Formula  Symmetry  Functional  Enthalpy of formation [eV per atom]
Sr6SeTeS4  C2, #5  PET-OMat-S (machine-learned potential)  -2.0
Ti4IrCu intermetallic  P4/mmm, #123  MACE-MPA-0 (machine-learned potential)  -0.4